DFT results

With TASK, we obtain for near-interfacial Si_i defect in a SiO₂/Si₃N₄ stack (2.3 Å into amorphous Si₃N₄ from interface 1, bonded to 2 N at charge +2 and to 1 N + 3 Si at charge -2) (remark: one site in one model; the glass itself may hold the carrier; its rebonding leaves an atom further out short of a bond; not converged with the cell's size; the same calculation in HSE06 missed its lab check) a +2/+1 CTL referenced to the VBM of amorphous Si₃N₄ of 0.40 eV.